MACE-MPA-0 (machine-learned potential) run on TaW₂Co₈Ni (#25) finished: mean atomic volume = 11.8 A^3/atom